Computed values

CoPt₃ [Pmmm, orthorhombic], (1 1 0) surface, 8.8 Å slab by DFT-r2SCAN → work function 5.4 eV
Bi₃Te₂Se₂ [C2/m, monoclinic], (0 0 1) surface, 14.8 Å slab by TASK → work function 3.6 eV
AuAgF₆ [P312, trigonal], neutral copper at an interstitial site, 24-site supercell by DD-PBE0 → computed gap between filled and empty levels 0.455 eV, net spin moment of the cell 1 μB, largest spin moment on one atom 0.688 μB
ScCuB [Cmcm, orthorhombic], neutral missing scandium atom, 30-site supercell, all Δμ = 0 relative to the elemental phases by MS-B86bl (remark: doubtful: it includes the strain energy of another functional's geometry) → defect formation energy 4.1 eV
TaTiNb2Zn12 [I4/mmm] by HSEsol (remark: doubtful: it includes the strain energy of another functional's geometry) → energy of mixing from TaNbZn6 and TiNbZn6 in the P4/mmm structure -3.985 meV/atom
YSc2Cu [Cmcm], (110) surface, 4.2 Å film by DFT-HSE06 → work function 3.0 eV
Ba₂CaB₂S₆ [C2/m, monoclinic], (1 0 0) surface, 5.0 Å slab by DFT-HSE06 → electron affinity 1.5 eV
ZrNi₂Si₂ [I4/mmm, tetragonal] by DFT-r2SCAN → density of states within about 0.4 eV of the Fermi level 0.577 states/eV per atom
Ga₆AlP₇ [Imm2, orthorhombic] by DFT-HSE06 → computed widest gap near the Fermi level 2.284 eV, computed gap between filled and empty levels 2.284 eV
ZrTiSn [I4/mmm, tetragonal], (1 0 0) surface, 5.9 Å slab by PBEsol+DMFT → computed band gap 0.0 eV
Mg₂Rh₅NiB₂ [P4/mbm, tetragonal], neutral missing nickel atom, 40-site supercell by DFT-r2SCAN (remark: doubtful) → net spin moment of the cell 3.853 μB
Pt₄S₂Se₃Te₃ [Pm, monoclinic], neutral selenium-on-tellurium antisite (site 3 of 3), 24-site supercell by rev-vdW-DF2 → density of states within about 0.4 eV of the Fermi level 0.288 states/eV per atom
CaP₄ [P2₁/c, monoclinic] by DFT-HSE06 → volume 23 Å³/atom
Ni4ZnAl3 [P4/mmm], Pb substituting for Al (site 1 of 2), 1 in 12 by DFT-HSE06 → density of states within about 0.4 eV of the Fermi level 0.296 states/eV per atom
Ca₂Au₃Sn₂ [C2/m, monoclinic], neutral calcium-on-tin antisite (13-fold site), 42-site supercell by DFT-HSE06 → density of states within about 0.4 eV of the Fermi level 0.245 states/eV per atom
BeZn₄S₅ [I-4m2, tetragonal], indium incorporated on the zinc sublattice (site 2 of 2), substituted fraction x = 1/20 by DFT-r2SCAN → substitution energy 2.3 eV
In2AlGa5P6Sb2 [Cm] by DFT-PBEsol → energy of mixing from InGa3P3Sb and InAl3P3Sb in the P3m1 structure 13.62 meV/atom
SiO₂ [P2₁2₁2₁, orthorhombic], magnesium incorporated on the silicon sublattice (site 2 of 2), substituted fraction x = 1/16 by DFT-PBEsol → substitution energy 6.9 eV
LaYBi [P4/nmm], (100) surface, 4.6 Å film by DFT-PBEsol → work function 3.0 eV
Pb8Se3Te2S3 [P2/m] by DFT-r2SCAN → hole mass (harmonic mean over directions) 0.122 m_e, median energy of the optical transitions 2.777 eV
DyAl₂Si₂ [P-3m1, trigonal] by HISS (remark: not the ground state) → computed band gap 0.0 eV
Sr₂IrCd₂ [C2/m, monoclinic] by DFT-HSE06 → density of states within about 0.4 eV of the Fermi level 0.414 states/eV per atom
Mg3CdSe4 [P-43m], Sb substituting for Se, 1 in 16 by DFT-PBEsol → substitution energy 3.2 eV
Sc₃AsTe₃ [P2₁/m, monoclinic], antimony incorporated on the arsenic sublattice, substituted fraction x = 1/4 by DFT-r2SCAN → lattice constant a 8.241 Å, lattice constant b 4.070 Å, lattice constant c 11.52 Å, mean distance from the doped site to its 6 nearest neighbours 2.897 Å, change in volume per atom 1.946 %
V4W3Cr [P4/mmm], neutral V vacancy (14-fold site), 32-atom cell by HISS → density of states within about 0.4 eV of the Fermi level 0.687 states/eV per atom
TiMn₂Ga₅ [I4/mmm, tetragonal], (1 0 0) surface, 5.7 Å slab by DFT-PBEsol → computed band gap 0.0 eV
Ti2Pd2Au2InAl [P-4m2], neutral Al-on-Pd antisite, 32-atom cell by DFT-PBEsol → density of states within about 0.4 eV of the Fermi level 0.594 states/eV per atom
MgAl₂₃N₁₆As₈ [P3m1, trigonal] by r2SCAN+D3(BJ)-ATM → density of states within about 0.4 eV of the Fermi level 0.069 states/eV per atom
Rb₂TiCl₄Br₂ [I4/mmm, tetragonal], (1 0 0) surface, 10.7 Å slab by DFT-HSE06 → ionization energy 7.5 eV
Cd₃ZnSe₃Te [Pm, monoclinic] by DFT-r2SCAN → lattice constant a 7.079 Å, lattice constant b 4.335 Å, lattice constant c 7.494 Å
FeSi-type PtAl, silicon incorporated on the platinum sublattice, 3.12% Si substitution by DFT-r2SCAN → lattice constant a 4.885 Å, mean distance from the doped site to its 7 nearest neighbours 2.731 Å, change in volume per atom 0.377 %
Zr5Pb3Se [P63/mcm], P substituting for Se, 1 in 4 by DFT-r2SCAN → substitution energy -0.3 eV